Computed values

A Zn atom (bonded to 5 O; 3.65 Å from the defect) at an O vacancy holding one H (charge +1; as H on metal; the missing O was bonded to 3 In and 1 Zn; nearest metals In at 1.8 Å, In at 2.5 Å, In at 2.8 Å, In at 2.9 Å and Zn at 3.0 Å) in low-density a-InGaZnO4 (ρ = 5.53 g/cm³) was studied in HSE06 on r2SCAN geometries (remark: such values missed their lab check; a learned potential made the glass), where its ⁶⁷Zn C_Q equals -5.0 MHz.
The etch step (*O)3Ti(OH) + HCl(g) → (*O)3TiCl + H2O(g) (HCl replacing OH; Ti in place of the reacting Si atom) on single-silanol-terminated (101) surface of α-cristobalite SiO2 with a hydroxyl density of 4.9 nm⁻² (A_cell = 1.63 nm²) was studied in r2SCAN+rVV10 (remark: the saddle covers only a later part of the step), where its change in outward dipole moment per cell from the initial surface to the transition state equals -0.08 e Å.